AuSbAs₂ (C2/m, no. 12); HSE06 hybrid DFT; bandgap calculated with spin–orbit coupling (SOC): 0.00 eV
Li₃Au (Fm3̄m, no. 225); r2SCAN meta-GGA; bandgap calculated with spin–orbit coupling (SOC): 0.00 eV
SrIrGa₅ (P4/mmm, no. 123); r2SCAN meta-GGA; bandgap calculated with spin–orbit coupling (SOC): 0.00 eV
CuCr₄SnSe₈ (F4̄3m, no. 216); r2SCAN meta-GGA; bandgap calculated with spin–orbit coupling (SOC): 0.00 eV
Cu3Au2Ge (Cmmm); r2SCAN meta-GGA; bandgap calculated with spin–orbit coupling (SOC): 0.00 eV
CaSn₂Sb (P4/mmm, no. 123); r2SCAN+rVV10; bandgap calculated with spin–orbit coupling (SOC): 0.00 eV
Y5Au2Sb (I4/mcm); r2SCAN meta-GGA; bandgap calculated with spin–orbit coupling (SOC): 0.00 eV
Na4BiIn3S8 (R-3m); HSE06 hybrid DFT; bandgap calculated with spin–orbit coupling (SOC): 2.00 eV